{"formula": "CH2CHC adsorbed on Ir(100)", "xc": "r²SCAN+rVV10//rev-vdW-DF2", "remark": "the same calculation in rev-vdW-DF2 missed its lab check", "E_form using CH4 gas and H2 gas as references [eV]": 2.28}